{"formula": "Pd6SnTe2", "sg": "I4mm, tetragonal", "case": "(100)-oriented surface, 4.0 Å thick layer", "xc": "DFT-PBEsol", "workfunction [eV]": 4.76}
{"formula": "Cd2HgO3", "sg": "R-3m, rhombohedral", "case": "Tl replacing Cd, sublattice concentration 1/8", "xc": "DFT-PBEsol", "substitution energy [eV]": 0.84}
{"formula": "NbMoSeTe3", "sg": "P3m1", "xc": "optB86b-vdW", "remark": "doubtful: a missing or small moment may come from starting with too little spin, or none", "spin polarization P close to the Fermi level [%]": -0.24, "maximum local spin moment [μB]": 0.030}
{"formula": "TaNbC2", "sg": "P-6m2, hexagonal", "case": "B replacing C (next to 3 Nb and 2 Ta), sublattice concentration 1/16", "xc": "DFT-r2SCAN", "remark": "doubtful", "DOS near E_F (about ±0.4 eV) [states/eV per atom]": 0.360}
{"formula": "HfNiGe", "sg": "P6_3mc, hexagonal", "xc": "DFT-r2SCAN", "DOS near E_F (about ±0.2 eV) [states/eV per atom]": 0.226}
{"formula": "VSn4S3Se7", "sg": "P3m1, trigonal", "case": "In replacing Sn (site 2 of 4), sublattice concentration 1/12", "xc": "rVV10", "unit cell dimension a [angstrom]": 3.810, "unit-cell parameter c [angstrom]": 29.64, "⟨d_NN⟩ (dopant site, 6-fold coordination) [angstrom]": 2.780, "volume change per atom [%]": -0.134}
{"formula": "CaZnTeO5", "sg": "C2/c, monoclinic", "xc": "DFT-PBEsol", "calculated bandgap energy [eV]": 1.91}
{"formula": "Pt5Zn3", "sg": "Cmmm", "case": "Hg substituting for Zn (next to 8 Pt and 4 Zn), 16.7% Hg", "xc": "WC", "DOS near E_F (about ±0.4 eV) [states/eV per atom]": 0.554}
{"formula": "SrPtH4", "sg": "Immm", "case": "neutral H vacancy, 36-atom cell, from the pure elements", "xc": "DFT-HSE06", "remark": "doubtful: it includes the strain energy of another functional's geometry", "formation energy E_f [eV]": 1.39}
{"formula": "Sc3Zr3MnAs2", "sg": "P31m, trigonal", "case": "Ta replacing Zr, sublattice concentration 1/9", "xc": "r²SCAN+rVV10+SOC", "DOS near E_F (about ±0.4 eV) [states/eV per atom]": 0.973}
{"formula": "MgCu2In2S5", "sg": "Cm, monoclinic", "case": "(010)-oriented surface, 5.9 Å thick layer", "xc": "PET-MAD-S 1.6 (machine-learned potential)", "E_surf [J/m²]": 0.66}
{"formula": "Cd2SnO4", "sg": "Pbam", "case": "V substituting for Sn, 1 in 4", "xc": "rVV10+U", "net spin magnetization integrated over the cell [μB]": 0.999, "maximum local spin moment [μB]": 1.013}